Calculated properties

Compound, Symmetry, System, Method, Remark, Result
MoRu2Ni2Al4, P3m1, -, DFT (r2SCAN), -, volume 16 Å³ per atom
GeSi2C2Sn, P3m1, -, SevenNet-0 (machine-learned potential), -, lowest optical phonon at the zone centre (negative if imaginary) 44.03 cm⁻¹
In3Cu5O4 (indium copper oxide), Cm, -, PW91, doubtful, density of states within about 0.4 eV of the Fermi level 0.204 states/eV per atom
Zr4CoPt3Si4 (zirconium cobalt platinum silicide), Pm, -, DFT (r2SCAN), doubtful: it includes the strain energy of another functional's geometry, energy of formation -1.1 eV per atom
KCuTiN2 (potassium copper titanium nitride), P-4m2, +1% biaxial strain in the (001) plane, DFT (LDA), -, volume 15 Å³ per atom
Pd2Ni2SiGe3, Pm, +3% uniaxial strain along [100], DFT (r2SCAN), -, lattice constant a 5.649 Å; lattice constant b 3.401 Å; lattice constant c 6.038 Å; density 8.248 g/cm³; mean distance to the nearest neighbour 2.387 Å; shortest distance from Si to its first shell of neighbours 2.357 Å
intermetallic Hf2CrGa3, Pbcm, -, DFT (PBE), -, volume 17 Å³ per atom
Te (tellurium), Pm-3m, +3% shear strain between [110] and [001], DFT (PBE), -, energy relative to the unstrained cell 0.648 meV/atom; shear stress 0.176 GPa
Mn7OsRu8Sn8, I4/mmm, -, DFT (PBE), -, lattice constant a 8.480 Å; lattice constant c 12.03 Å
LaLuO3 (lanthanum lutetium oxide), P3m1, -, SevenNet-0+D3(BJ) (machine-learned potential), -, volume 14 Å³ per atom
Mg2AgCd, Fm-3m, "+2% uniaxial strain along [111], other dimensions held", DFT (LDA), -, "density of states within about 0.2 eV of the Fermi level 0.266 states/eV per atom; mean Fermi velocity 12.92 10⁵ m/s; energy relative to the unstrained cell 3.216 meV/atom; uniaxial stress, positive in tension 2.832 GPa"
AuCu2AsS4, P-42m, -, PET-OMat-S (machine-learned potential), -, bulk modulus 70 GPa
Hf2VSe6 (hafnium vanadium selenide), -, two-dimensional (2D) nanosheet, DFT (PBE), -, density of states within about 0.2 eV of the Fermi level 0.525 states/eV per atom; spin polarisation near the Fermi level 83.27 %; largest spin moment on one atom 1.242 μB
Al4P3As, Amm2, -, DFT (PBE), -, hole mass (harmonic mean over directions) 0.315 m_e; shear modulus (Hill average) 46.28 GPa; Young's modulus (Hill average) 115.9 GPa
Zr4W3N7 (zirconium tungsten nitride), C2/m, -, DFT (r2SCAN), -, volume 11 Å³ per atom
MnFe2Pd3, Pmmm, -, MACE-MPA-0 (machine-learned potential), -, volume 14 Å³ per atom